- α-cristobalite SiO2(101) slab bearing 4.9 single silanols (≡Si-OH) per square nanometer of surface, band of the bend of OH bonded to Si (mixed with the Si-O stretch of OH bonded to Si; the lower in wavenumber of 2 such; one mode per cell) at the reacting site after the step O-H* + SiMe3(OMe) → O-SiMe2(OMe)* + CH4, 1.6 nm² surface cell: GGA-PBEsol (remark: not checked against measurements; the product may have lower forms) infrared band strength per cell for out-of-plane polarisation 47 km/mol
- amorphous InGaZnO4 with 6.9 OH per nm², band of the bend of OH bonded to Ga (one mode per cell) at the reacting site after the step O-SnMe3* + H2O → O-SnMe2(OH)* + CH4 (earlier: SnMe4 binds at O-H and loses Me as CH4), 1.2 nm² cell: rev-vdW-DF2 (remark: not checked against measurements; one small patch, and a learned potential made the glass; the product may have lower forms) infrared band strength per cell for out-of-plane polarisation 4.8 km/mol
- hydroxylated α-Al2O3(0001), with 15.3 bridging OH per nm², band of the bend of OH bonded to two Al (mixed with the wag of CH2 bonded to C and Ru; the 2nd highest in wavenumber of 3 such; one mode per cell) at the reacting site after the step Ru(dmbd)(CO)3 → Ru(dmbd)(CO)2* + CO (dmbd = 2,3-dimethylbutadiene), 1.4 nm² cell: rev-vdW-DF2 (remark: not checked against measurements; the product may have lower forms) infrared band strength per cell for out-of-plane polarisation 2.2 km/mol
- H-saturated Si(100)-2×1 (two H per dimer, one on each Si), band of the bend of CH bonded to two C (the 5th highest in wavenumber of 9 such; 2 modes per cell) at the reacting site after the step Si-H* + SiPh(OMe)3 → Si-SiPh(OMe)2* + MeOH, 1.2 nm² surface cell: rev-vdW-DF2 (remark: not checked against measurements; the product may have lower forms) infrared band strength per cell for out-of-plane polarisation 0.0 km/mol